First-principles data

Task: estimate the r2SCAN+U result for Mn2VF6 [P-31m].
Answer: average volume per atom 13 Å³/atom

Task: estimate the DFT-PBE result for YZr3S6 [P6322].
Answer: mass per unit volume 4.04 g cm⁻³, signed distance to the hull of all other phases (positive above) 55 meV per atom, E_coh 5.83 eV per atom and total DOS at the Fermi energy 0.44 per eV per atom

Q: What does DFT (r2SCAN) give for Mn8PdAu [P4/mmm]?
A: The formation energy from the elements is -0.2 eV per atom.

Task: estimate the r2SCAN+rVV10 result for Y2GeTe4 [R-3m].
Answer: mass per unit volume 5.59 g cm⁻³, signed distance to the hull of all other phases (positive above) 97 meV per atom and E_coh 4.38 eV per atom